DFT results

At the Meep, on r²SCAN level, Co25Ti4 in I-43m, #217 shows a dense-line contrast of the mask of 92.9 % and a mask-induced best-focus difference between two pitches of 13.5 nm.
According to Meep, on r²SCAN, Nb4W2Mo3 in P-3m1 has a dense-line contrast of the mask of 90.3 % and a mask-induced best-focus difference between two pitches of 13.6 nm.